Calculated properties

Within r2SCAN+rVV10, polar orthorhombic (Pca21) ZrO2 with Eu on 12.5% of the cation sites and compensating vacancies on 3.12% of the O sites (stress-free, one quasi-random Zr28Eu4O62 cell) (remark: not checked against measurements; a more distorted form of the stress-free polar phase is lower) is found to have a unit-cell dimension a of 5.297 Å, a b lattice parameter of 5.113 Å and a unit-cell edge c of 5.172 Å. Within non-spin-polarized r2SCAN+rVV10//rev-vdW-DF2 in VASP, HCOOH* + F* → HCOO* + HF* on Ir(100) (remark: the same calculation in rev-vdW-DF2 missed its lab check; these minima needn't be the lowest) is found to have a forward barrier height from the neighbouring reactant-side minimum to the transition state of 0.058 eV and an intrinsic reverse barrier from the local minimum adjoining the transition state on the product side of 0.020 eV. Within ωB97M-V/C-PCM//B3LYP-D4, Si-Si bond cleavage in SiH2F-SiH3 (a cluster model of silicon) by F⁻ in aqueous solution (3 further explicit waters, etchant at 1 mol/L, associative path) (remark: this method missed its lab check; rough, as its top isn't a saddle) is found to have an effective activation Gibbs energy at 25 °C (maximum rise above the lowest preceding minimum, reactants included) of 57.1 kJ/mol and a decadic logarithm of the Eyring–Polanyi rate per bond in s⁻¹ at 25 °C with etchant at 1 mol dm⁻³ of 2.8. Within r2SCAN+rVV10, the reaction O-H* + (O)2Zr(C5H5)(NMe2)* → (O)3Zr(C5H5)* + HNMe2 (later ligand exchange; following O-H* + ZrCp(NMe2)3 → O-Zr(C5H5)(NMe2)2* + HNMe2 and then O-H* + O-Zr(C5H5)(NMe2)2* → (O)2Zr(C5H5)(NMe2)* + HNMe2; the grafted Zr is bonded to three O of the surface) on hydroxylated HfO2(001) of the monoclinic phase, with 7.6 bridging OH groups per nm² (1.06 nm² cell) is found to have an energy of the slab's lowest unoccupied state relative to the vacuum level after reaction and removal of any gas-phase product of -2.54 eV and a change in outward dipole moment per cell from the pre-reaction to the post-reaction surface (any gaseous product removed) of -0.04 e Å. Si2H6 decomposition (Si2H6* → 2 SiH3*) on Si-terminated NiSi2(111) predosed with 1.7 PF3 per nm² (1.15 nm² cell) was studied in rev-vdW-DF2 (remark: this method missed its lab check on clean surfaces' barriers; only an estimate, as no saddle converged), where its ETS − EIS, with the adsorbed reactant as initial state equals 0.75 eV, its TS energy vs. gas-phase reactant equals 0.33 eV and its TS energy shift, covered minus clean surface, gas-referenced equals -0.14 eV. Mo growth on Mo(110) by thermal ALD with CpMo(η³-allyl)(CO)2 as the precursor and CH3CH2I followed by H2 as co-reactants (doses: 10 Pa for 2 s then 100 Pa for 10 s then 100 Pa for 10 s, with 5 s purges) was studied in a mean-field microkinetic model on rev-vdW-DF2 (worse than guessing on published processes) (remark: this model missed its lab check; the precursor already loosens a ligand as it lands; the model has no sink for the precursor's carbon, so any that stays limits growth; no growth of Mo, with solid MoC favoured; that may be false, as this functional puts deposition too far uphill), where its net areal density of Mo atoms added per cycle at 100 °C equals 0.00 atoms/nm². Within ωB97M-V//r2SCAN+rVV10, the reaction Ga* + F* + CF3COOH(g) → Ga(CF3COO)* + HF(g) at a top Ga atom (originally bonded to 5 F) on GaF3(01-12) at its fivefold site (2.01 nm² cell) (remark: not checked against measurements) is found to have a ligand-uptake reaction energy of -1.07 eV. Within r²SCAN, the P interstitial in MoN (molybdenum mononitride) [Pnma] (most stable site, P takes a site of N and pushes that atom out, P next to 6 Mo and 7 N, host N displaced off the lattice sites) (remark: rough, from a coarse k-mesh) is found to have a relaxation volume of 19.1 Å³. Within LAK with a full core hole on r2SCAN geometries, an O atom (neighbours Zn at 2.00 Å (which has 4 O), Zn at 2.09 Å (4 O), In at 2.11 Å (5 O), In at 2.20 Å (6 O)) in amorphous InGaZnO_x (In/Ga/Zn molar ratio 1/1/4) (defect-free, quenched sample 6, 1 eV broadening, energy scale calibrated to ZnO's measured peak) (remark: such values missed their lab check; a learned potential made the glass) is found to have an onset energy of the oxygen K-edge NEXAFS spectrum at the 0.25 Mb level of 531.81 eV, an absorption-weighted mean photon energy ⟨E⟩ at the O K edge from 528 to 548 eV of 538.33 eV, an energy of the 1st of 3 peaks in the oxygen K-edge X-ray absorption spectrum of 533.2 eV, an O K-edge NEXAFS peak energy (2nd peak out of 3) of 535.9 eV and an O K-edge photoabsorption peak location (no. 3 of 3) of 540.5 eV. gaseous BCl2(NHMe) (name: dichloro(methylamino)borane) was studied in binary-encounter-Bethe (BEB) theory on G0W0 levels//ωB97X-D3(BJ) (remark: not checked against measurements), where its σ_ion (total, electron impact, 12 eV) equals 0.234 Å², its σ_ion (total, electron impact, 15 eV) equals 1.68 Å², its σ_ion (total, electron impact, 20 eV) equals 4.84 Å², its σ_ion (total, electron impact, 30 eV) equals 9.38 Å², its σ_ion (total, electron impact, 50 eV) equals 13.1 Å² and its σ_ion (total, electron impact, 70 eV) equals 13.8 Å². An O atom (neighbours Zn at 1.94 Å (which has 3 O), Zn at 1.96 Å (4 O), Zn at 2.01 Å (4 O), Zn at 2.03 Å (4 O); 2.75 Å from the defect) at an O vacancy holding one H (charge -1; as H on metal; the missing O was bonded to 5 Zn; nearest metals Zn at 2.0 Å, Zn at 2.0 Å, Zn at 2.2 Å, Zn at 2.4 Å and Zn at 2.5 Å) in amorphous Ga-Zn oxide (Ga:Zn = 1:5) was studied in LAK on r2SCAN geometries (remark: such values missed their lab check; a learned potential made the glass; it may ionize in a larger cell; metals trap two of the electrons, and in HSE06 such forms are almost never as stable as charge +1), where its ¹⁷O NMR quadrupolar coupling parameter C_Q equals -3.07 MHz and its electric-field-gradient (EFG) asymmetry η equals 0.51. B substituting for Si at the Σ3 (112)[1-10] symmetric tilt grain boundary in diamond-cubic Si (substituting for Si 0.9 Å from the boundary plane, charge -1, one solute atom per 1.45 nm²) was studied in r²SCAN (remark: not checked against measurements; no finite-size charge correction; its zero is rough, as the thin grains aren't like the bulk), where its solute segregation energy, referenced to a substitutional site in bulk Si (negative values favour segregation) equals -0.05 eV. A surface O atom (bonded to H and Al; accepting an H bond from O, donating an H bond to Cl; 0.1 Å below the adsorbate-free surface's top heavy atom) beside reacted SiH2Cl2 (split into ClH2Si (on O) and Cl (with no bond to the surface)) on AlN(0001) surface with 3/4 of the topmost Al atoms terminated by OH and the remaining 1/4 by H2O (coverage 1.00 per nm²) was studied in r2SCAN+rVV10 (remark: the slab has an unscreened polarization field; the surface is metastable, as it has a lower form; other products may be lower), where its bond distance R(O–H) equals 0.96 Å, its bond distance R(O–Al) equals 1.74 Å, its hydrogen-bond distance from the donated H to the Cl acceptor equals 2.28 Å and its length of the hydrogen bond accepted from oxygen, measured between H and the acceptor equals 1.63 Å. Si on C's site next to interstitial O in 4H-SiC [P63mc] (4H polytype, charge +1, spin 1/2, on the quasi-cubic site of C, about C1 symmetry, nucleus: C with 4 Si at 1.86 to 1.90 Å, 3.08 Å from the atom with the most spin, mean of 2 alike) was studied in r2SCAN on HSE06 geometries (remark: this charge is never the stable one), where its integrated spin magnetization in the atom's Voronoi volume equals 0.028 electrons. An O atom (bonded to 1 Ga and 3 Zn; 3.73 Å from the defect) at interstitial H (charge -1; as a hydroxyl; nearest metals Zn at 2.2 Å, Zn at 2.5 Å, Ga at 2.7 Å, Ga at 2.8 Å and Ga at 3.0 Å) in amorphous oxide of Ga and Zn in the atomic ratio 1:1 was studied in HSE06 on r2SCAN geometries (remark: such values missed their lab check; a learned potential made the glass; metals trap two of the electrons; the sign means little, as η is near 1), where its ¹⁷O NMR quadrupolar coupling parameter C_Q equals 2.23 MHz. a wurtzite ZnO(0001) film sandwiched between two Ta(110) electrodes under short-circuit boundary conditions (8 cation planes thick, bcc Ta strained to fit the film, single domain, planes counted from the interface that the polarization points away from) was studied in r2SCAN+rVV10 (remark: not checked against measurements; an electrode reconstructed; an interface reacted), where its out-of-plane polar shift between the cation and anion sublattices at cation layer 1 equals 1.82 Å, its out-of-plane polar shift between the cation and anion sublattices at cation layer 2 equals 0.68 Å, its out-of-plane polar shift between the cation and anion sublattices at cation layer 3 equals 0.66 Å, its out-of-plane polar shift between the cation and anion sublattices at cation layer 4 equals 0.65 Å, its out-of-plane polar shift between the cation and anion sublattices at cation layer 5 equals 0.64 Å and its out-of-plane polar shift between the cation and anion sublattices at cation layer 6 equals 0.63 Å. Within r²SCAN, the defect pair of titanium and off-center chlorine, each replacing one ruthenium atom, in Ru (ruthenium) [P6_3/mmc, no. 194] (96-site supercell, 2.30 Å apart, on lattice sites 2.65 Å apart, sharing 2 host neighbours, Cl beside 2 Ru) is found to have an excess relaxation volume of the pair over the two separated defects combined of -0.2 Å³, a largest displacement among the host lattice atoms of 0.07 Å, a q_Bader(Ti) of 1.41 e, a minimum Ti-Ru distance of 2.55 Å, a distance of the titanium atom from its nominal lattice position of 0.17 Å and a q_Bader(Cl) of -0.57 e. A Hf atom (bonded to 3 N, H and C, and to Ta of the surface) of intact adsorbed HfCp(NMe2)3 on bare Ta(110) (coverage 0.81 per nm²) was studied in RPBE ΔSCF on r2SCAN+rVV10 geometries (remark: not checked against measurements; partly dissociated, with a bond stretched by over 18%; less sure for a transition metal in a compound), where its core-level Hf 4f7/2 binding-energy shift (relative to Hf bonded to 3 N and 5 C in gaseous HfCp(NMe2)3, after adding the adsorbate-free surface's work function) equals -0.49 eV. Within ωB97X-D3(BJ), the gas-phase formation of GeCl2(NH2)2 and HCl from GeCl3NH2 and NH3 by protonolysis is found to have a Ge-N distance (new bond, first product) of 1.80 Å, a Mayer bond order of the new Ge-N bond in the first product of 1.17, a q_Hirshfeld(Ge) in product 1 of 0.49 e, a r_H–Cl (new bond in product 2) of 1.28 Å and a Mayer bond order of the new H-Cl bond in the second product of 0.99. Within r²SCAN, a Zn atom (bonded to 4 O; 2.67 Å from the defect) at interstitial H (charge +1; as a hydroxyl; nearest metals Ga at 2.3 Å, Zn at 2.4 Å, Zn at 2.5 Å, Zn at 2.7 Å and Ga at 2.9 Å) in amorphous InGaZnO_x (In/Ga/Zn molar ratio 1/3/2) (remark: such values missed their lab check; a learned potential made the glass; includes a lasting rearrangement of the glass) is found to have an electric quadrupole interaction constant C_Q(⁶⁷Zn) of 31.7 MHz and an electric-field-gradient (EFG) asymmetry η of 0.71. A Mn-on-Al substitution in ordered In0.25Al0.75P [P-43m] (an ordered alloy, with the pure elements as reservoirs) was studied in HSE06 (remark: a hybrid suits this metal reservoir poorly; not checked against measurements), where its formation energy with the Fermi level at midgap equals 0.47 eV, its favored charge state for the Fermi level at the gap center equals -1 e, its formation energy in the +1 charge state with the Fermi level at the valence band maximum equals 0.94 eV, its formation energy in the 0 charge state with the Fermi level at the valence band maximum equals 1.14 eV and its formation energy in the -1 charge state with the Fermi level at the valence band maximum equals 1.68 eV. Within HSE06, interstitial O near the interface of amorphous Al2O3 on amorphous In3GaZn2O8 (6.2 Å into the amorphous In3GaZn2O8 from interface 2, bonded to 1 In + 2 O at charge +2, bonded to 2 In + 1 Zn at charge -2) (remark: one site in one model) is found to have a total spin magnetisation in charge state 0 of 0.00 μB, a shortest bond length of the O atom, to O, charge state 0 of 1.448 Å and an IAO charge on the oxygen atom (q = 0) of -0.47 e. Within harmonic transition-state theory on rev-vdW-DF2, the reaction Co(iPr-amd)2* → Co(iPr-amd)* + iPr-amd* on Si-terminated CoSi2(111) precovered with 4.0 I per nm² (1.49 nm² cell, iPr-amd: N,N'-diisopropylacetamidinate) (remark: this method missed its lab check on clean surfaces' barriers; a lower path may have been missed; any barrier to entering the layer is left out; may be too fast, as any rise to the separated fragments isn't counted) is found to have a log₁₀ of the reaction probability per gas-surface collision at 300 °C, without blocking by the layer of -9.6. Within r2SCAN+rVV10, a rutile TiO2 supercell (12 formula units) with 4 Mg and 8 Sb substituting for Ti atoms (lowest arrangement found, stress-free, space group P42/mnm) (remark: not checked against measurements) is found to have an effective coordination number of Mg of 6, a maximum displacement d_max of Mg from its ideal site of 0.00 Å and a maximum displacement d_max of O from its ideal site of 0.05 Å.